Simulation summary

PBE+U gives monoclinic Cs₂Cu₃F₁₂V (#12) a formation energy per atom of -2.52 eV/atom. PBE predicts that Li2ScTaCo4 (R-3m) has a formation energy per atom of -0.01 eV/atom. LDA predicts that orthorhombic Ge₂Se₃Sn₂Te (#47) (remark: doubtful: it includes the strain energy of another functional's geometry) has a formation energy per atom of -0.17 eV/atom. PBEsol predicts that half-Heusler AuMgSn (#216) has a formation energy per atom of -0.41 eV/atom. PBE predicts that Li2Fe2PAs (P4mm) (remark: doubtful: it includes the strain energy of another functional's geometry) has a formation energy per atom of -0.56 eV/atom. MACE-MPA-0 (machine-learned potential) gives trigonal MoTaV (#156) a formation energy per atom of -0.05 eV/atom. PBE+D4 gives monoclinic ordered Cd₀.₇₅Hg₀.₂₅S (#6) a formation energy per atom of -0.59 eV/atom. PBEsol predicts that monoclinic HfN₂Nb (#5) has a formation energy per atom of -1.62 eV/atom. rSCAN predicts that MgLa2O4 (I4/mmm) (remark: doubtful: it includes the strain energy of another functional's geometry) has a formation energy per atom of -3.52 eV/atom. PBEsol+D3(BJ) predicts that monoclinic AuCu₇O₄ (#10) (remark: doubtful: it includes the strain energy of another functional's geometry) has a formation energy per atom of -0.19 eV/atom. PBE+D3 predicts that Ga4AlN5 (I-4) has a formation energy per atom of -0.88 eV/atom. MACE-MPA-0 (machine-learned potential) gives tetragonal Al₂O₆PbTi (#123) a formation energy per atom of -2.31 eV/atom. PBEsol gives Ti2CoCu (P4/mmm) a formation energy per atom of -0.22 eV/atom. WC gives Sc5Al3N8 (P-6m2) (remark: doubtful: it includes the strain energy of another functional's geometry) a formation energy per atom of -1.64 eV/atom. PBE gives Hf3Ti5N8 (P4/mmm) a formation energy per atom of -1.72 eV/atom. PBEsol predicts that K2ZnO2 (Immm) has a formation energy per atom of -1.20 eV/atom. PBE predicts that tetragonal AuI₆InK₂ (#123) has a formation energy per atom of -0.85 eV/atom. r2SCAN+rVV10 predicts that trigonal AgAlSb₂Se₅ (#156) has a formation energy per atom of -0.38 eV/atom. PBEsol predicts that cubic CoMgO₃ (#221) has a formation energy per atom of -1.26 eV/atom. r2SCAN gives rhombohedral Br₃Cl₃CsKPt (#160) a formation energy per atom of -1.39 eV/atom. revTPSS predicts that rhombohedral CMoSiZr (#160) (remark: doubtful: it includes the strain energy of another functional's geometry) has a formation energy per atom of -0.48 eV/atom. SCAN predicts that NiFe (Pm-3m) (remark: doubtful: it includes the strain energy of another functional's geometry) has a formation energy per atom of -0.01 eV/atom. SevenNet-0 (machine-learned potential) gives monoclinic ordered Ga₀.₇₅Al₀.₂₅N (#6) (Pm ordered phase, 33% dissimilar pairs) a formation energy per atom of -0.75 eV/atom. LDA predicts that trigonal ordered Mg₀.₇₅Zn₀.₂₅S (#156) has a formation energy per atom of -1.35 eV/atom.